DFT results

With r2SCAN+U+rVV10, we obtain for Mn3F8 (P21/c) a magnetic moment of 1.2 Bohr magnetons per atom.
Calculations on lithium manganese tin oxide (Li$_{6}$Mn$_{3}$Sn$_{5}$O$_{16}$) (P2/m, #10) with r2SCAN+U (remark: the magnetic order is undecided) yield a magnetic moment of 0.2 Bohr magnetons per atom.
With GGA-PBE, we obtain for nickel aluminum phosphide (NiAlP) (Pnma, #62) a magnetic moment of 0.0 Bohr magnetons per atom.
With r²SCAN, we obtain for gadolinium osmium boride (GdOs$_{3}$B$_{2}$) (P6/mmm, #191) a magnetic moment of 1.1 Bohr magnetons per atom.
With GGA-PBEsol, we obtain for NdPt3Si2 (Imma) (remark: 4f moments left out) a magnetic moment of 0.0 Bohr magnetons per atom.
Calculations on potassium copper selenide (KCuSe) (P6$_{3}$/mmc, #194) with HSEsol yield a magnetic moment of 0.0 Bohr magnetons per atom.
With r²SCAN, we obtain for calcium beryllium hydride (CaBeH$_{4}$) (I4$_{1}$/a, #88) a magnetic moment of 0.0 Bohr magnetons per atom.
Calculations on MoRhB (Pnma) with r²SCAN yield a magnetic moment of 0.0 Bohr magnetons per atom.
With r²SCAN, we obtain for LiBC$_{3}$ (Pmm2, #25) a magnetic moment of 0.0 Bohr magnetons per atom.
Calculations on SnTi$_{3}$C$_{2}$ MAX phase (P6$_{3}$/mmc, #194) with r²SCAN yield a magnetic moment of 0.0 Bohr magnetons per atom.
Calculations on Mg2ZnP2 (Cmc21) with r²SCAN yield a magnetic moment of 0.0 Bohr magnetons per atom.
Calculations on LiLaSiS₄ (Ama2, orthorhombic) with GGA-PBE yield a magnetic moment of 0.0 Bohr magnetons per atom.